Sc2MnRh3 (space group P-3m1) by mBEEF => magnetic moment 0.8 μB/atom
Mg2ScSbO6 (space group #146) by DFT-HSE06 => formation energy -2.6 eV/atom